DFT results

With r2SCAN+rVV10 with HSE06 band edges, we obtain for a sulfur substitutional on oxygen (SO) in Te4O9 (R-3) (Wyckoff site 18f, x = 0.03, y = 0.18, z = 0.9, chemical potentials fixed by the decomposition phases) (remark: further charges may be stable) a formation energy at the VBM for charge state +4 of 0.29 eV, a formation energy at the VBM for charge state +3 of 1.84 eV, a formation energy at the VBM for charge state +2 of 3.10 eV, a formation energy at the VBM for charge state +1 of 4.36 eV and a formation energy at the VBM for charge state 0 of 5.52 eV.

Calculations on a vacancy on the strontium sublattice (VSr) in SrGa2Ge2O8 (P21/c) (at the chemical potential limit most favorable to the defect) with r2SCAN with HSE06 band edges (remark: further charges may be stable) yield a formation energy at the VBM for charge state +2 of 4.83 eV, a formation energy at the VBM for charge state +1 of 5.52 eV, a formation energy at the VBM for charge state 0 of 6.35 eV, a formation energy at the VBM for charge state -1 of 6.79 eV and a formation energy at the VBM for charge state -2 of 9.08 eV.

Calculations on a cobalt substitutional on boron (CoB) in hexagonal boron nitride (at the chemical potential limit most favorable to the defect) with r2SCAN+rVV10 with HSE06 band edges yield a formation energy at the VBM for charge state +2 of 3.65 eV, a formation energy at the VBM for charge state +1 of 3.26 eV, a formation energy at the VBM for charge state 0 of 4.78 eV, a formation energy at the VBM for charge state -1 of 7.78 eV, a formation energy at the VBM for charge state -2 of 13.10 eV and a formation energy at the VBM for charge state -3 of 19.52 eV.

Calculations on a vacancy on the oxygen sublattice (VO) in K2Na4Be2O5 (P42/mnm) (Wyck. 2a, frac. coords. 0 0 0, most defect-favoring growth limit) with r2SCAN with HSE06 band edges (remark: further charges may be stable) yield a formation energy at the VBM for charge state +2 of -2.79 eV, a formation energy at the VBM for charge state +1 of -0.72 eV and a formation energy at the VBM for charge state 0 of 2.42 eV.

Calculations on a germanium substitutional on boron (GeB) in H-lanthanum orthoborate (at the chemical potential limit most favorable to the defect) with r2SCAN with HSE06 band edges yield a formation energy at the VBM for charge state +1 of -1.29 eV, a formation energy at the VBM for charge state 0 of 1.73 eV and a formation energy at the VBM for charge state -1 of 4.19 eV.

With r2SCAN with HSE06 band edges, we obtain for a fluorine substitutional on sulfur (FS) in TbHo3S6 (P21/m) (2e site, x = 0.81, y = 0.25, z = 0.25, in the growth limit that most favours the defect) a formation energy at the VBM for charge state +1 of -1.20 eV and a formation energy at the VBM for charge state 0 of 0.66 eV.

Calculations on a vacancy on the scandium sublattice (VSc) in Ba3Sc4O9 (R-3m) (Wyckoff position 6c at (0, 0, 0.28), growth conditions giving the defect its lowest formation energy) with r2SCAN with HSE06 band edges (remark: further charges may be stable) yield a formation energy at the VBM for charge state -3 of 8.57 eV.

With r2SCAN with HSE06 band edges, we obtain for a potassium substitutional on barium (KBa) in BaAgScS3 (Pnma) (at the chemical potential limit most favorable to the defect) a formation energy at the VBM for charge state 0 of 0.71 eV and a formation energy at the VBM for charge state -1 of 0.75 eV.